DFT results

According to r2SCAN, Nb₂W (No. 69) has a ρλ along the worst axis of 6.45 ×10⁻¹⁶ Ω m².
According to r2SCAN, LiNi₆Si₆ (No. 191) has a ρλ along the worst axis of 41.8 ×10⁻¹⁶ Ω m².
At the r2SCAN level, MoNiIr (P21/m) shows a ρλ along the worst axis of 13.2 ×10⁻¹⁶ Ω m².
According to r2SCAN, LaIr₂P₂ (No. 139) has a ρλ along the worst axis of 15.3 ×10⁻¹⁶ Ω m².